Within DFT-HSE06, ZrRuAuZn in Pmmm (lattice parameters set to ZrRuRhZn values) is found to have an average DOS within approximately ±0.2 eV of the Fermi level of 0.562 states/eV per atom and an average Fermi velocity of 3.959 10⁵ m/s.